First-principles data

Formula	Space group	Functional	Result
NiAuSe$_2$	P6$_3$/mmc	r2SCAN	mean Bader basin volume V$_{Bader}$ of Ni 10.6 Å^3; mean Bader basin volume V$_{Bader}$ of Au 27.1 Å^3; mean Bader basin volume V$_{Bader}$ of Se 22.0 Å^3
Y$_5$RhAu$_2$	Pbam	r2SCAN	mean Bader basin volume V$_{Bader}$ of Y 17.7 Å^3; mean Bader basin volume V$_{Bader}$ of Rh 37.8 Å^3; mean Bader basin volume V$_{Bader}$ of Au 37.8 Å^3
Zr5ZnSn3	P63/mcm	r2SCAN	mean Bader basin volume V$_{Bader}$ of Zr 16.9 Å^3; mean Bader basin volume V$_{Bader}$ of Zn 19.4 Å^3; mean Bader basin volume V$_{Bader}$ of Sn 29.3 Å^3
La$_6$Sb$_2$Se$_3$S	C2/m	r²SCAN+rVV10	mean Bader basin volume V$_{Bader}$ of La 23.8 Å^3; mean Bader basin volume V$_{Bader}$ of Sb 41.4 Å^3; mean Bader basin volume V$_{Bader}$ of Se 34.0 Å^3; mean Bader basin volume V$_{Bader}$ of S 30.5 Å^3
BaAgAuGa$_2$	Imm2	r2SCAN	mean Bader basin volume V$_{Bader}$ of Ba 26.0 Å^3; mean Bader basin volume V$_{Bader}$ of Ag 22.0 Å^3; mean Bader basin volume V$_{Bader}$ of Au 27.7 Å^3; mean Bader basin volume V$_{Bader}$ of Ga 20.2 Å^3
Zn2FeCr3O8	R-3m	r²SCAN+U	mean Bader basin volume V$_{Bader}$ of Zn 10.7 Å^3; mean Bader basin volume V$_{Bader}$ of Fe 7.4 Å^3; mean Bader basin volume V$_{Bader}$ of Cr 7.6 Å^3; mean Bader basin volume V$_{Bader}$ of O 11.8 Å^3
tristrontium dibismuthide	I-42d	r²SCAN+rVV10	mean Bader basin volume V$_{Bader}$ of Sr 23.8 Å^3; mean Bader basin volume V$_{Bader}$ of Bi 62.4 Å^3
SrIrIn2	Cmcm	r2SCAN	mean Bader basin volume V$_{Bader}$ of Sr 19.4 Å^3; mean Bader basin volume V$_{Bader}$ of Ir 27.9 Å^3; mean Bader basin volume V$_{Bader}$ of In 24.9 Å^3
MgPd5Au2	I4/mmm	r2SCAN	mean Bader basin volume V$_{Bader}$ of Mg 5.4 Å^3; mean Bader basin volume V$_{Bader}$ of Pd 16.3 Å^3; mean Bader basin volume V$_{Bader}$ of Au 19.0 Å^3
Mn5NiPd6	Immm	r2SCAN	mean Bader basin volume V$_{Bader}$ of Mn 11.2 Å^3; mean Bader basin volume V$_{Bader}$ of Ni 12.3 Å^3; mean Bader basin volume V$_{Bader}$ of Pd 17.4 Å^3
Ta$_4$NiIr	I422	r2SCAN	mean Bader basin volume V$_{Bader}$ of Ta 16.1 Å^3; mean Bader basin volume V$_{Bader}$ of Ni 13.9 Å^3; mean Bader basin volume V$_{Bader}$ of Ir 20.3 Å^3
Ba$_2$RhPt$_3$Ga$_4$	P-4m2	r2SCAN	mean Bader basin volume V$_{Bader}$ of Ba 23.8 Å^3; mean Bader basin volume V$_{Bader}$ of Rh 20.9 Å^3; mean Bader basin volume V$_{Bader}$ of Pt 25.9 Å^3; mean Bader basin volume V$_{Bader}$ of Ga 15.2 Å^3
Sc$_8$GaS$_4$	I4/m	r2SCAN	mean Bader basin volume V$_{Bader}$ of Sc 15.6 Å^3; mean Bader basin volume V$_{Bader}$ of Ga 37.6 Å^3; mean Bader basin volume V$_{Bader}$ of S 24.6 Å^3
SrMgSn(PO$_4$)$_2$	P-1	r2SCAN	mean Bader basin volume V$_{Bader}$ of Sr 17.8 Å^3; mean Bader basin volume V$_{Bader}$ of Mg 5.3 Å^3; mean Bader basin volume V$_{Bader}$ of Sn 23.5 Å^3; mean Bader basin volume V$_{Bader}$ of P 2.8 Å^3; mean Bader basin volume V$_{Bader}$ of O 17.2 Å^3
La3MgZn2	P4/mmm	r2SCAN	mean Bader basin volume V$_{Bader}$ of La 27.9 Å^3; mean Bader basin volume V$_{Bader}$ of Mg 29.0 Å^3; mean Bader basin volume V$_{Bader}$ of Zn 27.9 Å^3
HfPt2Au	Pmmn	r2SCAN	mean Bader basin volume V$_{Bader}$ of Hf 11.8 Å^3; mean Bader basin volume V$_{Bader}$ of Pt 18.7 Å^3; mean Bader basin volume V$_{Bader}$ of Au 17.7 Å^3